Calculated properties

[r²SCAN] Ti5Ni2Ge in I4/mcm: ρ × λ (worst axis) = 27.9 ×10⁻¹⁶ Ω m²
[r²SCAN] tetragonal LaFeRuP₂ in I4̄m2: enthalpy of formation = -0.98 eV/atom